{"compound": "RbYNb6Cl18", "space_group": "R3, no. 146", "method": "r2SCAN+rVV10", "energy of formation [eV per atom]": -1.86}
{"compound": "GdTiO3Cl", "space_group": "C2/m, no. 12", "method": "r²SCAN", "energy of formation [eV per atom]": -3.37}
{"compound": "CaNi5As3", "space_group": "Cmcm, no. 63", "method": "r²SCAN", "energy of formation [eV per atom]": -0.54}
{"compound": "KCrP2O7", "space_group": "P2_1/c, no. 14", "method": "r2SCAN+U", "energy of formation [eV per atom]": -2.56}
{"compound": "Au8Zn2Ge", "space_group": "Cm, no. 8", "method": "r²SCAN", "energy of formation [eV per atom]": -0.07}
{"compound": "Li2Sr2ZrS5", "space_group": "C2/m", "method": "r²SCAN", "energy of formation [eV per atom]": -2.00}
{"compound": "Cs3Ce3PaSe8", "space_group": "R-3m", "method": "r2SCAN+rVV10", "energy of formation [eV per atom]": -1.94}
{"compound": "Ac2AuAs2O", "space_group": "C2/m, no. 12", "method": "r²SCAN", "energy of formation [eV per atom]": -1.90}
{"compound": "C14H28CoN2O12", "space_group": "P-1, no. 2", "method": "r2SCAN+U+rVV10", "energy of formation [eV per atom]": -0.63}
{"compound": "La2GeTe", "space_group": "R-3m, no. 166", "method": "r2SCAN+rVV10", "energy of formation [eV per atom]": -1.49}
{"compound": "Ac3Ru2O10", "space_group": "C2/m, no. 12", "method": "r²SCAN", "energy of formation [eV per atom]": -2.46}
{"compound": "Mg4Pd3Pt", "space_group": "R-3m, no. 166", "method": "r²SCAN", "energy of formation [eV per atom]": -0.77}
{"compound": "Li3As11", "space_group": "Cm, no. 8", "method": "r²SCAN", "energy of formation [eV per atom]": -0.26}
{"compound": "Ba4Sr5", "space_group": "P63/mcm", "method": "r²SCAN", "energy of formation [eV per atom]": 0.01}
{"compound": "Hf6NiTe2", "space_group": "P-62m, no. 189", "method": "r²SCAN", "energy of formation [eV per atom]": -0.50}
{"compound": "C5H5Br2N", "space_group": "Pca2_1, no. 29", "method": "r2SCAN+rVV10", "energy of formation [eV per atom]": -0.08}
{"compound": "RaFe2Se3", "space_group": "Pm", "method": "r2SCAN+rVV10", "energy of formation [eV per atom]": -1.08}
{"compound": "Ag4Au5Ga", "space_group": "P-1, no. 2", "method": "r²SCAN", "energy of formation [eV per atom]": -0.07}
{"compound": "SrMn2F6", "space_group": "C2/m", "method": "r2SCAN+U", "energy of formation [eV per atom]": -3.35}
{"compound": "La3Mg3IrAu2", "space_group": "P-62m, no. 189", "method": "r²SCAN", "energy of formation [eV per atom]": -0.67}
{"compound": "Li3Cu4F12", "space_group": "Im-3", "method": "r²SCAN", "energy of formation [eV per atom]": -2.20}
{"compound": "Ba2PtNpO6", "space_group": "C2/m, no. 12", "method": "r²SCAN", "energy of formation [eV per atom]": -2.69}
{"compound": "Sn3AsSCl", "space_group": "P2_1/m, no. 11", "method": "r2SCAN+rVV10", "energy of formation [eV per atom]": -0.45}
{"compound": "FePt3Zn2", "space_group": "P4/mmm, no. 123", "method": "r²SCAN", "energy of formation [eV per atom]": -0.48}